First-principles data

Compound & Space group & Case & Functional & Remark & Result \\
\hline
tetragonal Mn2Zr2CSi2 & I4/mmm & - & GGA-PBEsol & - & isotropic aggregate V_S 4.348 km/s; elastic-constant Debye temperature T_D 601.7 K \\
TaVO4 & Pmn21 & - & MACE-MPA-0 (machine-learned potential) & - & G_H 65.62 GPa; Hill Young's modulus E_H 171.4 GPa; Poisson's ratio ν_H in the Hill approximation 0.306; longitudinal wave velocity of the polycrystalline aggregate 5.762 km/s; isotropic aggregate V_S 3.047 km/s; elastic-constant Debye temperature T_D 448.1 K \\
tetragonal PdPt4Ni3 & I4/mmm & (110) in-plane biaxial strain of +1.5%, no out-of-plane cell relaxation & GGA-PBEsol & - & calculated band-gap energy 0.00 eV \\
trigonal ScTi3Bi2P2 & P-3m1 & P3m1 ordering, 2% unlike pairs & LDA & doubtful: it includes the strain energy of another functional's geometry & relative energy vs. the P3m1 ordering with 24% heteroatomic pairs -7.895 meV/atom \\
monoclinic La2ScInO6 & C2/m & - & SCAN+rVV10 & - & calculated direct band gap 4.891 eV \\
trigonal Hf2PtS4Te2 & P3m1 & - & vdW-DF3-opt1 & - & density of states within about 0.2 eV of the Fermi energy 0.246 states/eV per atom \\
VNi2Si3 & Fmmm & - & v2-sregTM & - & density of states within about 0.4 eV of the Fermi energy 0.440 states/eV per atom; spin polarisation of the electronic states near the Fermi level 1.88 %; largest local magnetic moment (spin contribution) 0.665 μB \\
tetragonal La2Ni3MnGe4 & P-4m2 & - & HSE & - & calculated band-gap energy 0.00 eV \\
Li3AcAs2 & P-3m1 & - & HSE & - & calculated band-gap energy 1.11 eV \\
rhombohedral ZrTiSnS6 & R3 & under biaxial strain of +1% in the (0001) plane & rev-vdW-DF2 & - & E_strain 1.748 meV/atom; mean biaxial stress (tension positive) 1.412 GPa \\
VWZn & P3m1 & - & HSE & - & density of states within about 0.2 eV of the Fermi energy 0.473 states/eV per atom; average Fermi velocity 3.772 10⁵ m/s \\
MnGa2Se4 & I-4 & spins 90° spiral & GGA-PBEsol & - & net spin moment 0.00 Bohr magnetons per atom \\